compound, symmetry, method, calculated band gap [eV]
Bi2CuInO6, P-1, HSE06+D3, 2.82